Simulation summary

Within DFT-r2SCAN, interstitial oxygen in an a-HfO2 stack contacted on both sides by TiN(001) electrodes (interface 1, 9.0 Å from the electrode's outer plane, in the amorphous HfO2 film, 8.6×10¹³ /cm²) (remark: one site in one model; includes a wider rearrangement of the stack; a lone defect's would differ; only one void was searched; not checked against measurements) is found to have a formation energy at the metal gate Fermi level, chemical potential from O2 molecules of -3.93 eV.
Within transition-state theory on rev-vdW-DF2//r2SCAN+rVV10, the reaction O-H* + Ru(EtCp)2 → O-Ru(EtCp)* + EtCpH (Ru(EtCp)2 = bis(ethylcyclopentadienyl)ruthenium) at a full inhibitor layer of (dimethylamino)trimethylsilane (bound by SiMe3(NMe2) + H* → SiC3H9* + C2H7N; 2.5 per nm²), less one molecule per cell, on (101) face of α-cristobalite (SiO2) bearing 4.9 single silanol groups per square nanometer (surface cell area 1.63 nm², p = 10 Pa) (remark: not checked against measurements; the separated products may be too high; with estimated vibrations) is found to have an Arrhenius activation energy for product desorption into the gas phase at 250 °C of 1.05 eV and a log10 of the first-order rate constant for desorption of the gaseous product in s⁻¹ at 250 °C of 7.6.